Calculated properties

When Hf12Mg4N15H in No. 139 (spin polarization neglected) is calculated with r2SCAN, the E_form is -1.68 eV/atom.
When CuCd2GaS4 in Cm is calculated with HSE06, the E_form is -0.69 eV/atom.
When In2Ir3Zr2 in No. 166 is calculated with r2SCAN, the E_form is -0.73 eV/atom.
We ran r2SCAN on Ir4Zn3Si in Im-3m and found that its E_form is -0.36 eV/atom.
When SnCu2SeS2 in No. 9 is calculated with HSE06, the E_form is -0.43 eV/atom.
We ran r2SCAN on Cu4KS3 in No. 123 and found that its E_form is -0.52 eV/atom.
We ran r2SCAN+rVV10 on SrCu2GeSe4 in Ama2 and found that its E_form is -0.81 eV/atom.
We ran r2SCAN on YAg2In in Fm-3m and found that its E_form is -0.41 eV/atom.
We ran r2SCAN on InMg in No. 123 and found that its E_form is -0.14 eV/atom.
We ran r2SCAN on Ba2Rh2Sn in Immm and found that its E_form is -0.45 eV/atom.
When Th5AsSe4 in No. 71 is calculated with r2SCAN+rVV10, the E_form is -1.72 eV/atom.
We ran r2SCAN on Sc5Te8 in No. 12 and found that its E_form is -1.36 eV/atom.
When Au2GeTe2Se in No. 36 is calculated with r2SCAN+rVV10, the E_form is 0.03 eV/atom.
When ZrSr4N4 in No. 2 is calculated with r2SCAN, the E_form is -1.13 eV/atom.
We ran r2SCAN on Nb2HfC3 in No. 164 and found that its E_form is -0.80 eV/atom.
When Pa2Pr2O7 in No. 227 is calculated with r2SCAN, the E_form is -3.77 eV/atom.
We ran HSE06 on ordered Li3Ta0.125Nb0.875O4 in No. 160 and found that its E_form is -2.51 eV/atom.
We ran revTPSS on ordered W0.875Mo0.125 in No. 166 and found that its E_form is 0.00 eV/atom.
When Rh23CrNb8 in No. 123 is calculated with r2SCAN, the E_form is -0.55 eV/atom.
When Co4BaO8 in No. 166 is calculated with HSE06, the E_form is -1.46 eV/atom.
We ran r2SCAN on LiBa15Zr10O35 in I-4 (no spin) and found that its E_form is -3.38 eV/atom.
We ran r2SCAN on IrGeAs in No. 14 and found that its E_form is -0.41 eV/atom.
We ran r2SCAN+rVV10 on Ga3RuHo in No. 221 and found that its E_form is -0.66 eV/atom.
We ran r2SCAN on PdNb7Zr8C16 in No. 2 and found that its E_form is -0.69 eV/atom.